| Compound | Symmetry | Case | Method | Remark | Result | experimental value |
|---|---|---|---|---|---|---|
| Sn6O | P-31m, trigonal | under 4 GPa | DFT-PBE | - | density of states N(E) averaged over approximately EF ± 0.2 eV 0.542 states/eV per atom | - |
| HfTiN | Pmn21, orthorhombic | ε_biax = +2.4% in the (010) plane | PET-OMAD-S (machine-learned potential) | - | ΔE vs. the undeformed cell 10.74 meV/atom; mean in-plane stress (negative in compression) 0.918 GPa | - |
| Y3AlN4 | R-3m, rhombohedral | in the unit cell of Sc3AlN4 | MACE-MPA-0 (machine-learned potential) | without LO-TO splitting | highest phonon wavenumber at q = 0 (without LO–TO splitting) 726 cm⁻¹ | - |
| La2NiZnS6 | R-3, rhombohedral | under biaxial strain of +3% in the (0001) plane, other dimensions fixed | DFT-PBE | - | N(EF) 0.468 states/eV per atom; ΔE vs. the undeformed cell 19.07 meV/atom; mean in-plane stress (negative in compression) 4.867 GPa | - |
| L12 Pt3Fe | - | - | DFT-PBE | not the ground state | mass per unit volume 17.84 g/cm3; mean nearest-neighbour distance 2.763 Å; length of lattice vector a 3.908 Å; ⟨d⟩ from the Fe site to its 12 NNs 2.763 Å | density 18.42 g/cm³ (isoferroplatinum, calculated from X-ray cell), a = 3.871 Å (L1_2) |
| Mg2Pb | Fm-3m, cubic | -3% strain applied along the [001] axis | WC+SOC | - | density of states N(E) averaged over approximately EF ± 0.2 eV 0.142 states/eV per atom | - |
| DyFe5Al7 | Imm2, orthorhombic | - | DFT-PBE | - | length of lattice vector a 5.012 Å; cell parameter along the b axis 8.654 Å; lattice constant c 8.645 Å | - |
| HfTaNbN3 | P21/m, monoclinic | - | PET-OMat-S (machine-learned potential) | without LO-TO splitting | highest phonon wavenumber at q = 0 (without LO–TO splitting) 618 cm⁻¹ | - |
| SrBi2Ta2O9 | I4/mmm | - | DFT-PBEsol | - | hole eff. mass (directional harmonic avg.) 1.520 m_e | - |
| Cu | - | - | DFT (r2SCAN) | - | density of states N(E) averaged over approximately EF ± 0.2 eV 0.283 states/eV per atom; mean Fermi speed 11.53 10⁵ m/s; Hill-averaged shear modulus GH 56.89 GPa; Young's modulus (Voigt–Reuss–Hill average) 152.7 GPa; single-crystal elastic constant C11 199.2 GPa; single-crystal elastic constant C12 142.0 GPa | shear modulus 46.4 GPa (fcc), Young's modulus 120 GPa (293 K, soft), C11 168 GPa (single crystal, 300 K), C12 121.4 GPa (cubic, single crystal, 298 K) |
| TiSiO4 | I-4, tetragonal | - | rigid-ion Morse (force field) | - | lowest ω_opt(Γ) (< 0 if imaginary) 79.63 cm⁻¹ | - |
| ordered PbS0.25Se0.25Te0.5 | C2/m, monoclinic | - | SevenNet-0 (machine-learned potential) | without LO-TO splitting | highest phonon wavenumber at q = 0 (without LO–TO splitting) 156 cm⁻¹ | - |